Calculations on a C atom (in a molecule with no bond to the surface; bonded to 3 H and C) of intact adsorbed HNEtMe on α-cristobalite SiO2(101) slab with single (Q3) silanols at a coverage of 4.9 nm⁻² (θ = 0.61 nm⁻²) with HSE06 ΔSCF on r2SCAN+rVV10 geometries (remark: its lab check passed, but had no case like this; at best metastable, as a reacted form is lower) yield a binding energy E_b of the carbon 1s level with respect to the vacuum level of the surface without adsorbates (calibrated to one measured line) of 290.35 eV.